Calculated properties

Ca4NiO6 (R-3c) was studied in r2SCAN, where its D$_{calc}$ equals 3.96 g cm⁻³, its E$_{compound}$ − E$_{competing}$ phases equals -9 meV per atom and its cohesive energy equals 5.37 eV atom⁻¹.
LiHfNiAl (F-43m) was studied in r2SCAN, where its D$_{calc}$ equals 8.01 g cm⁻³ and its cohesive energy equals 4.55 eV atom⁻¹.
Sn$_2$P$_2$S$_6$ (tin hexathiohypodiphosphate) (P-31m, No. 162) (NSP calculation) was studied in r2SCAN+rVV10, where its D$_{calc}$ equals 3.18 g cm⁻³ and its cohesive energy equals 3.59 eV atom⁻¹. Experiment gives Sn2P2S6 (monoclinic, second modification) a density of 3.57 g/cm³ (X-ray density).
Ba$_3$YPd$_4$ (P2$_1$/m, No. 11) was studied in r2SCAN, where its D$_{calc}$ equals 6.74 g cm⁻³, its E$_{compound}$ − E$_{competing}$ phases equals 49 meV per atom, its cohesive energy equals 3.95 eV atom⁻¹ and its DOS at the Fermi level equals 0.40 per eV per atom.
CuZn$_2$GaTe$_4$ (Pmn2$_1$, No. 31) was studied in r2SCAN, where its D$_{calc}$ equals 5.75 g cm⁻³, its E$_{compound}$ − E$_{competing}$ phases equals 12 meV per atom and its cohesive energy equals 2.79 eV atom⁻¹.
BaHgSe$_2$ (I4/mcm, No. 140) was studied in r2SCAN+rVV10, where its D$_{calc}$ equals 6.51 g cm⁻³, its E$_{compound}$ − E$_{competing}$ phases equals 39 meV per atom and its cohesive energy equals 3.42 eV atom⁻¹.
Na$_6$WO$_4$(O$_2$)$_2$ (P2$_1$/m, No. 11) was studied in r2SCAN, where its D$_{calc}$ equals 3.41 g cm⁻³, its E$_{compound}$ − E$_{competing}$ phases equals 119 meV per atom and its cohesive energy equals 4.14 eV atom⁻¹.
CaCdTe$_2$ (R-3m, No. 166) was studied in r2SCAN+rVV10, where its D$_{calc}$ equals 4.09 g cm⁻³, its E$_{compound}$ − E$_{competing}$ phases equals 314 meV per atom and its cohesive energy equals 3.05 eV atom⁻¹.
Sc$_6$Hf$_{21}$C$_{25}$ (R-3m, No. 166) was studied in PBEsol, where its D$_{calc}$ equals 10.81 g cm⁻³, its E$_{compound}$ − E$_{competing}$ phases equals 63 meV per atom and its DOS at the Fermi level equals 0.22 per eV per atom.
Within r2SCAN, Na$_2$CuZnAl$_3$Si$_2$ (Imm2, No. 44) is found to have a D$_{calc}$ of 3.09 g cm⁻³, a cohesive energy of 3.21 eV atom⁻¹ and a DOS at the Fermi level of 0.175 per eV per atom.
Within r2SCAN+rVV10, CsBa2BiI2 (P-3m1) is found to have a D$_{calc}$ of 4.91 g cm⁻³, an E$_{compound}$ − E$_{competing}$ phases of 17 meV per atom and a cohesive energy of 3.42 eV atom⁻¹.
HfRuIrIn (F-43m, No. 216) was studied in PBEsol, where its D$_{calc}$ equals 14.86 g cm⁻³, its E$_{compound}$ − E$_{competing}$ phases equals -17 meV per atom and its DOS at the Fermi level equals 0.10 per eV per atom.
Within r2SCAN, Ni$_{14}$GaSb (P4/mmm, No. 123) is found to have a D$_{calc}$ of 9.39 g cm⁻³, an E$_{compound}$ − E$_{competing}$ phases of 44 meV per atom, a cohesive energy of 4.44 eV atom⁻¹ and a DOS at the Fermi level of 1.09 per eV per atom.
Within r2SCAN, LaB$_3$C$_3$ (Cmme, No. 67) is found to have a D$_{calc}$ of 4.17 g cm⁻³, an E$_{compound}$ − E$_{competing}$ phases of 133 meV per atom, a cohesive energy of 6.77 eV atom⁻¹ and a DOS at the Fermi level of 0.07 per eV per atom.
Within r2SCAN+rVV10, Zn$_3$Al$_2$Sn$_3$N$_8$ (Pc, No. 7) is found to have a D$_{calc}$ of 5.95 g cm⁻³, an E$_{compound}$ − E$_{competing}$ phases of 17 meV per atom and a cohesive energy of 4.35 eV atom⁻¹.
PtSn (Pm-3m) was studied in r2SCAN+rVV10, where its D$_{calc}$ equals 14.13 g cm⁻³, its cohesive energy equals 4.98 eV atom⁻¹ and its DOS at the Fermi level equals 0.464 per eV per atom. Experimentally, PtSn (niggliite, nickeline group, P63/mmc) has a density of 13.18 g/cm³.